First-principles data

Calculations on orthorhombic BiSbSe2S2 (#36) with r²SCAN+rVV10 yield a magnetic moment of 0.00 μB per atom.